Calculated properties

According to r2SCAN, CaCoAs (P4/nmm) has a shear modulus of 48.7 GPa, a modulus of elasticity of 117 GPa, a Poisson coefficient of 0.20, a crystal density of 5.08 g/cm3, an incompressibility K of 65.4 GPa and a universal elastic anisotropy (AU) of 0.27.
According to r2SCAN, Ba2Zn3In4Ga (No. 115) has a reflectance dip wavelength of 540 nm and a reflectivity at the bottom of the spectral dip of 54 %.
At the r2SCAN+rVV10 level, Tl2Y2PaS6 (No. 12) shows an opposite-spin valence band edge below the VBM of 1.60 eV and an E_CBM(opposite spin) − E_CBM of 0.14 eV.
At the HSE06 level, Tl3PbPu2Te6 (No. 12) shows a calculated electronic band gap of 0.00 eV.
According to r2SCAN, VW3Cr2B4 (No. 38) has a free-carrier plasma energy without interband screening of 4.59 eV, a minimum unscreened plasma energy over polarizations of 4.04 eV, a lowest plasmon energy ħω_pl of 9.74 eV, a solar absorptance at zero transmittance of 38 %, a daylight transmittance of a 10 nm film of 20 % and a hyperbolic bandwidth of 0.00 eV.
At the r2SCAN level, Pt3BBi (C2/m) shows a Pt 5d electron count per atom (filled states) of 8.9, a DOS-weighted average of E − EF over occupied Pt 5d states of -3.73 eV, a B 2p electron count per atom (filled states) of 2.5, a DOS-weighted average of E − EF over occupied B 2p states of -5.36 eV, a Bi 6s electron count per atom (filled states) of 1.9 and a DOS-weighted average of E − EF over occupied Bi 6s states of -11.17 eV.
According to r2SCAN, Sc2Ni3PtSi4 (P-4m2) has an EFG Vzz (Sc) of 1.78 ×10²¹ V/m², an electric field gradient asymmetry η at the scandium nucleus of 0.01, a Sc quadrupolar coupling constant CQ (absolute value) of 9.48 MHz and a max. NQR freq. (Sc) of 2.03 MHz.
At the r2SCAN level, PtGa5 (I4/mcm) shows a B0 of 99 GPa.
At the r2SCAN level, CaGd2O4 (No. 227) shows an electron effective mass mn* (density of states) of 1.3 m_0, an effective density of states for electrons at room temperature of 3.7e+19 cm^-3, a gap to the next-higher conduction band in the same spin channel of 0.00 eV, a hole effective mass mp* of 1.7 m_0, a m*_DOS,h of 2.9 m_0 and an effective density of states for holes at room temperature of 1.2e+20 cm^-3.
At the r2SCAN level, MgNiAu6 (No. 123) shows a plasma frequency of 5.88 eV, an rms band velocity at the Fermi level of 7.88 ×10⁵ m/s, an interconnect figure of merit ρλ of 12.0 ×10⁻¹⁶ Ω m², a lowest Drude plasma frequency of 5.65 eV, a highest plasma frequency ωp in any direction of 6.30 eV and a ρ × λ (best axis) of 10.6 ×10⁻¹⁶ Ω m².
According to r2SCAN+rVV10, Ba3LaInS6 (No. 167) has a mean atoms-in-molecules (AIM) basin volume for Ba of 26.5 Å³, a mean atoms-in-molecules (AIM) basin volume for La of 22.1 Å³, a mean atoms-in-molecules (AIM) basin volume for In of 14.8 Å³ and a mean atoms-in-molecules (AIM) basin volume for S of 30.8 Å³.
At the r2SCAN+rVV10 level, C8H10N2O2 (No. 4) shows an energy separation ΔE to the next valence band of 0.01 eV.
According to r2SCAN+rVV10, C8H12O2 (No. 4) has a second-order elastic constant C44 of 4.0 GPa, a second-order elastic constant C55 of 8.9 GPa, a second-order elastic constant C66 of 9.7 GPa, a second-order elastic constant C15 of 9.8 GPa, a second-order elastic constant C25 of 1.5 GPa and a second-order elastic constant C35 of 0.3 GPa.
According to r2SCAN, ReB2-type WB2 (P63/mmc) (remark: metallic, and in good metals electrons carry most of the heat) has a ratio of bulk to shear moduli (K/G) of 1.18, a compressional wave velocity of 7.60 km/s, a transverse sound velocity of 4.80 km/s, an average sound velocity of 5.28 km/s, a ΘD of 742 K and a minimum lattice contribution to the thermal conductivity of 2.1 W/mK.
According to r2SCAN, barium gallate (No. 9) has an energy separation ΔE to the next valence band of 0.01 eV.
At the r2SCAN level, PdSn(BO3)2 (No. 2) shows a shear modulus of 67.5 GPa, a modulus of elasticity of 174 GPa, a Poisson coefficient of 0.29, a crystal density of 5.41 g/cm3, an incompressibility K of 121 GPa and a universal elastic anisotropy (AU) of 1.7.